DFT results

Calculations on a Si_Ca center in CaF2 (Fm-3m) with r²SCAN (remark: this charge state isn't settled) yield a distance from the Si atom to its nearest neighbour, F (charge -3) of 2.19 Å, a displacement of the Si atom from the lattice site (charge -3) of 1.13 Å, a distance from the Si atom to its nearest neighbour, F (charge -4) of 2.31 Å and a displacement of the Si atom from the lattice site (charge -4) of 1.19 Å.